DFT results

Formula; Symmetry; Case; Functional; Frequency ω at which the normalized cumulative κL reaches 50% [cm-1]; Frequency ω at which the normalized cumulative κL reaches 90% [cm-1]
LiTaTeO6; R3; T/K = 300; r2SCAN; 86; 142
tellurium dioxide (TeO2); C2; T/K = 300; r2SCAN; 50; 332
PbS; Pnma; at 300 K; r2SCAN+rVV10; 37; 165
spinel cadmium indium sulfide; -; T/K = 300; r2SCAN; 30; 99
Ba4Cu3ScO9; Pm-3n; T/K = 300; r2SCAN; 61; 149
CoPdF6; R-3; at 300 K; r2SCAN+U; 67; 144
La3Ga3Al2SnO14; P321; T/K = 300; r2SCAN; 91; 453
Mg2SnVO6; P1; T/K = 300; r2SCAN+U; 74; 198